Q: What does GGA-PBEsol give for a Sn dopant on an In site (Sn_{In}) (site 2 of 2) in Al₂In₂Na₃K (No. 115) (substituted fraction x = 1/8)?
A: The electronic DOS in a window of about ±0.4 eV centered on the Fermi energy is 0.242 states/eV per atom.

Q: What does PET-OMat-S (machine-learned potential) give for a neutral Be monovacancy (V_{Be}) in beta-beryllium oxide (32-atom host supercell, Be-rich regime)?
A: The formation energy is 8.4 eV.

Task: estimate the PET-OMAD-S (machine-learned potential) result for the GaInAs₂(010) surface (No. 8) (slab thickness = 10.4 Å).
Answer: γ_surf 0.6 J/m^2

Task: estimate the PBE+D3(BJ) result for a two-dimensional (2D) nanosheet of WS₂ (tungsten disulfide) (No. 194) (1L).
Answer: cleaving energy 0.6 J/m^2